{"formula": "4H-SiC", "case": "S incorporated on the Si sublattice (SSi), 4H polytype, charge -1, spin 1/2, on the quasi-cubic site of Si, about Cs symmetry, nucleus: C with 4 Si at 1.88 to 1.89 Å, 2.96 Å from the atom with the most spin, mean of 2 alike", "xc": "DFT-HSE06", "¹³C hyperfine A-tensor eigenvalue closest to zero [MHz]": 20.4, "intermediate-magnitude principal value of the ¹³C hyperfine tensor [MHz]": 20.5, "principal ¹³C hyperfine coupling constant of largest magnitude [MHz]": 21.4, "core polarisation term of the ¹³C isotropic HFCC [MHz]": 0.58}
{"formula": "C", "sg": "Fd-3m", "case": "Al on C's site next to a vacancy of C, charge -1, spin 1, about D3d symmetry, nucleus: C with 3 C at 1.51 to 1.52 Å and 1 Al at 2.02 Å, with the most spin, mean of 6 alike", "xc": "DFT-HSE06", "¹³C hyperfine A-tensor eigenvalue closest to zero [MHz]": 33.4, "intermediate-magnitude principal value of the ¹³C hyperfine tensor [MHz]": 33.6, "principal ¹³C hyperfine coupling constant of largest magnitude [MHz]": 74.7, "core polarisation term of the ¹³C isotropic HFCC [MHz]": -15.4}